Within MACE-MPA-0 (machine-learned potential), a neutral Si antisite on the Mo site in VW₂MoSi₈ [P4/mmm, #123] (48-atom cell, μ_i = μ_i(pure element)) is found to have a formation enthalpy of 4.78 eV.

Within r²SCAN, the ThIrSi₃ (100) surface [I4mm, #107] (6.4 Å slab) is found to have a mean NN distance of 2.492 Å, a vertical distance between the film's topmost and bottommost nuclei of 4.534 Å and a shortest interatomic distance of 2.271 Å.

Within r²SCAN, Zn substituting for Co in ZrTaCoSi2 [I-4m2] (1 in 5) (remark: doubtful) is found to have a substitution energy E_sub of 0.50 eV.

Within GW (G0W0@r²SCAN), the LiSrAs (010) surface [Pnma, #62] (9.0 Å slab) is found to have a calculated minimum vertical band gap of 2.040 eV.

Within r²SCAN, a Be substitutional on In in InGaZnO₄ [R3m, #160] (1 out of 4) (remark: doubtful) is found to have a total spin magnetic moment of the cell of 0.767 μB and a largest single-site spin moment (m_max) of 0.185 μB.

The (001) surface of TaAs2 [I4/mmm] (8.5 Å film) was studied in optB88-vdW, where its density of states within about 0.2 eV of the Fermi energy equals 0.524 states/eV per atom.

A neutral C monovacancy (site 2 of 3) in Hf₈C₅N₃ [R-3m, #166] (32-atom host supercell) was studied in SCAN+rVV10, where its density of states within about 0.4 eV of the Fermi energy equals 0.213 states/eV per atom.

A neutral Zr antisite on the Hf site (site 3 of 4) in Hf₄ZrSSe₉ [P3m1, #156] (45-atom cell, μ_i = μ_i(pure element)) was studied in r²SCAN+D3(BJ)-ATM, where its formation enthalpy equals -0.07 eV.

the Hf₂CoAu (010) surface [P2₁/m, #11] (6.2 Å slab) was studied in PBEsol, where its density of states within about 0.2 eV of the Fermi energy equals 1.030 states/eV per atom.

NaAg₂Cl₃ [I4/mmm, #139] was studied in PBEsol (remark: without LO-TO splitting), where its top zone-centre optical mode equals 198 cm^-1.

Within PET-OMat-S (machine-learned potential), La₃RhIn₃Sn₂ [P-62m, #189] is found to have a single-crystal elastic constant C44 of 45.44 GPa, a ν (Hill average) of 0.276, a longitudinal wave velocity of the polycrystalline aggregate of 3.705 km s⁻¹, a polycrystalline transverse sound velocity of 2.062 km s⁻¹ and a Debye temperature Θ_D from the average sound velocity of 227.3 K.

Within HSE12+SOC, the Rb₂MgClBr₃ (100) surface [Immm, #71] (5.0 Å slab) is found to have a calculated bandgap energy of 5.20 eV.

A neutral N monovacancy in Zr₅BN₄ [I4/m, #87] (30-atom host supercell) was studied in OFR2, where its density of states within about 0.4 eV of the Fermi energy equals 0.293 states/eV per atom.

The (001) surface of Mg2GeSi2O8 [C2/m] (15.2 Å film) was studied in r²SCAN, where its surface energy γ equals 1.72 J/m^2.

Within HSE06, a neutral native Ga interstitial in SrLaGa₂ [P-1, #2] (32-atom cell, μ_i = μ_i(pure element)) (remark: doubtful: it includes the strain energy of another functional's geometry) is found to have a formation enthalpy of 0.37 eV.

Sr₃Cu₂Zn₂Sb₄ [P-3m1, #164] was studied in HSE03, where its calculated gap between the highest occupied and lowest unoccupied levels equals 0.000 eV.

Within PBEsol, a neutral As antisite on the Se site in a sheet of Te₂As₂Se (60-atom host supercell) is found to have a work function Φ of 4.92 eV.

Within r²SCAN, LaAlO [P4/nmm, #129] is found to have a density of states within about 0.4 eV of the Fermi energy of 0.426 states/eV per atom.

Li₂SiTeSe₂ [Cmc2₁, #36] was studied in WC (remark: doubtful: it includes the strain energy of another functional's geometry), where its E_form equals -0.74 eV atom⁻¹.

Within r²SCAN, the Ti₅Ru (110) surface [P4/mmm, #123] (4.3 Å slab) is found to have a density of states within about 0.2 eV of the Fermi energy of 1.163 states/eV per atom.

Ni₂Ge [P6₃/mmc, #194] was studied in HSE12s, where its density of states within about 0.4 eV of the Fermi energy equals 0.372 states/eV per atom.

Within TM, TaV2Co5 [I4/mmm] (remark: doubtful: it includes the strain energy of another functional's geometry) is found to have an E_form of -0.15 eV atom⁻¹.

A Zn substitutional on Ga in ordered LaIn₀.₅Ga₀.₅ [P4/mmm, #123] (1 out of 8) was studied in MACE-MPA-0 (machine-learned potential), where its substitution energy E_sub equals 0.45 eV.

Within HISS, the Ba₅AuAg₄ (110) surface [P4/mmm, #123] (11.3 Å slab) (remark: doubtful: it includes the strain energy of another functional's geometry) is found to have a surface energy γ of 0.42 J/m^2.

Within r²SCAN+D3(BJ), a S substitutional on I in CuI [P-3m1, #164] (1 out of 18) is found to have a total spin magnetic moment of the cell of 1 μB and a largest single-site spin moment (m_max) of 0.122 μB.

Within MS0, the Sc₄CSn₂ (001) surface [I4/mmm, #139] (7.4 Å slab) is found to have a conduction band minimum below the vacuum level of 3.42 eV.

RuRh₂Pd [P4/mmm, #123] was studied in PBEsol, where its Debye temperature Θ_D from the average sound velocity equals 477.0 K.

Within PET-MAD-S 1.6 (machine-learned potential), Zr₃NbCu₂ [P4/mmm, #123] is found to have a polycrystalline shear modulus in the Voigt-Reuss-Hill approximation of 27.09 GPa, an E_Hill of 74.92 GPa, a single-crystal elastic constant C11 of 129.6 GPa, a single-crystal elastic constant C12 of 111.2 GPa, a single-crystal elastic constant C13 of 94.39 GPa and a single-crystal elastic constant C33 of 112.9 GPa.

A neutral Br monovacancy in Cs₂MoBr₆ [Fm-3m, #225] (36-atom cell, μ_i = μ_i(pure element)) was studied in PBEsol, where its formation enthalpy equals 1.63 eV.

Substitutional Sn in Ni [Fm-3m, #225] (1 out of 27) was studied in TM (remark: doubtful: it includes the strain energy of another functional's geometry), where its substitution energy E_sub equals -0.35 eV.

Within r²SCAN, a Pt substitutional on Cu in Cu₂GeTe₃ [Cm, #8] (1 out of 10) is found to have a density of states within about 0.4 eV of the Fermi energy of 0.258 states/eV per atom.

An Ag substitutional on Ir in Ca₄IrO₆ [R-3c, #167] (1 out of 4) was studied in rMS-RPBEl (remark: doubtful: the moment doesn't fit the electron count, so bands are partly filled on this k-mesh), where its calculated widest DOS gap near the Fermi level E_F equals 2.614 eV and its calculated gap between the highest occupied and lowest unoccupied levels equals 0.000 eV.